Calculated properties

formula  space group  functional  V/N [Å³/atom]
Ba2TlO  I4/mcm  DFT (PBE)  36
SrWO4  P6222  DFT (r2SCAN)  20
Ba2ZnP2  Ibam  DFT (r2SCAN)  29
tetragonal Co$_{3}$Li$_{2}$  P4/nmm, No. 129  DFT (r2SCAN)  14
monoclinic ScOI  C2/m, No. 12  r2SCAN+rVV10  22
cubic LiB  Pn$\bar{3}$m, No. 224  DFT (r2SCAN)  10
monoclinic MnCuAgO$_{4}$  P2/m, No. 10  r2SCAN+U  13
monoclinic TiMnBr$_{5}$  Cm, No. 8  r2SCAN+U+rVV10  28
cubic Ga$_{2}$IrMg  Fm$\bar{3}$m, No. 225  DFT (PBE)  15
NaTlPbO2  C2/m  r2SCAN+rVV10  18
Bi₂MgTiO₆  P2₁/c  DFT (r2SCAN)  12
orthorhombic Au$_{3}$Cs$_{3}$As$_{2}$  Cmce, No. 64  DFT (r2SCAN)  35